Computed values

compound	symmetry	theory	real part of the dielectric function at 633 nm	optical dielectric constant (imaginary part, 633 nm)
Cu3GeS2Se2	#42	r2SCAN meta-GGA	6.1	4.7
Sr-Au-Sn compound SrAu2Sn3	#12	r2SCAN meta-GGA	-2.8	20
Sr2Mg3In	R-3m	r2SCAN meta-GGA	-11	11
europium manganese phosphide EuMn2P2	#164	r2SCAN meta-GGA	8.1	8.6